Computed values

At the r2SCAN level, Ag1 B2 Hf1 O6 (No. 15) shows a convex hull distance ΔE_hull of 95 meV per atom, a cohesive energy per atom of 6.24 eV per atom, a mass per unit volume of 6.12 g/cm3 and a heat of formation with spin-orbit effects included of -2.377 eV per atom.